- ordered Hf$_{0.5}$Ti$_{0.5}$S$_{2}$ [P2/m, #10], [010]–[001] shear strain: +1.5%: PBE+D3(BJ) (remark: without LO-TO splitting) ω$_{max}$(Γ) 348 1/cm
- lead(II) fluoride, 2D sheet: PBEsol (remark: without LO-TO splitting) ω$_{max}$(Γ) 243 1/cm
- LiAgTa2O6 [R3]: MACE-MPA-0 (machine-learned potential) (remark: without LO-TO splitting) ω$_{max}$(Γ) 889 1/cm
- CuGaI$_{4}$ [P2/m, #10]: MACE-MPA-0+D3(BJ) (machine-learned potential) (remark: without LO-TO splitting) ω$_{max}$(Γ) 176 1/cm
- TiSnSe4, sheet: LDA (remark: without LO-TO splitting) ω$_{max}$(Γ) 273 1/cm
- ordered Ga$_{0.5}$Al$_{0.5}$P$_{0.5}$Sb$_{0.5}$ [Pmm2, #25], (010)-plane biaxial strain: +1%: PBEsol (remark: without LO-TO splitting) ω$_{max}$(Γ) 391 1/cm
- Fe$_{2}$Co$_{3}$Ni$_{3}$ [R$\bar{3}$m, #166]: EAM (force field) (remark: without LO-TO splitting) ω$_{max}$(Γ) 281 1/cm
- ordered Ga$_{0.5}$Al$_{0.5}$Bi [P3m1, #156]: PBEsol (remark: without LO-TO splitting) ω$_{max}$(Γ) 283 1/cm